Simulation summary

We ran r²SCAN on an O atom (bonded to 3 In and 1 Ga; 3.99 Å from the defect) at interstitial H (charge +1; as a hydroxyl; nearest metals In at 2.3 Å, In at 2.5 Å, In at 2.8 Å, In at 2.8 Å and In at 2.8 Å) in amorphous In-Ga oxide (In:Ga = 2:1) (remark: such values missed their lab check; a learned potential made the glass) and found that its quadrupole coupling C_Q of ¹⁷O is -1.96 MHz and its field-gradient asymmetry η is 0.53.
When an O atom (bonded to 1 In, 2 Ga and 1 Zn; 2.75 Å from the defect) at an O vacancy (charge 0; the missing O was bonded to 1 In and 2 Ga; nearest metals Ga at 1.4 Å, Ga at 1.5 Å, In at 3.3 Å, In at 3.4 Å and Ga at 3.5 Å) in amorphous In-Ga-Zn oxide (In:Ga:Zn = 1:2:1) is calculated with LAK on r²SCAN geometries (remark: such values missed their lab check; a learned potential made the glass; includes a lasting rearrangement of the glass), the quadrupole coupling C_Q of ¹⁷O is 2.96 MHz.
When the $\mathrm{S_{O}}$-$\mathrm{Va_{O}}$ complex in beta-gallia (space group No. 12) (on the O site with 3 Ga neighbours at a mean 1.91 Å and the O site with 3 Ga neighbours at a mean 1.91 Å, net spin 0 μB at charge +2 and 1 μB at charge +1, in a metastable form at charge +2) is calculated with r²SCAN (remark: one charge is never the lowest (negative U); such values missed their lab check), the relaxation energy (charge +2, from the geometry of charge +1) is 1.34 eV.
We ran optB88-vdW on rev-vdW-DF2 geometries on an ordered monolayer of the thiol C18H38S (R-SH → RS* + ½ H2, R = octadecyl) on bare β-Mo2N(001) (5.54 molecules per nm², 1 per cell) (remark: not checked against measurements; r2SCAN+rVV10's magnetism here may be an artefact; the uncoated surface has a lower, rebuilt form) and found that its reaction energy per molecule (from the uncoated surface and the gas, negative if favourable) is -4.04 eV.